Compound & Symmetry & System & Functional & Remark & Result \\
\hline
B1 AgF & - & ε_[001] = +1.2%, uniaxial & LDA & doubtful & average DOS within approximately ±0.2 eV of the Fermi level 0.250 states/eV per atom \\
Al1 Cu1 & P-6m2 & - & PBE & - & average DOS within approximately ±0.2 eV of the Fermi level 0.241 states/eV per atom; avg. Fermi velocity v$_F$ 8.545 10⁵ m/s \\
Mn3SeTe2 & Imm2 & on the lattice of Zn3SeTe2 & PBE & - & average DOS within approximately ±0.2 eV of the Fermi level 0.612 states/eV per atom; spin polarization ratio near the Fermi energy -41.83 %; largest atomic spin magnetic moment 4.622 μB \\
Hf1 In6 Zr1 & I4mm & - & RPBE & - & average DOS within approximately ±0.2 eV of the Fermi level 0.275 states/eV per atom \\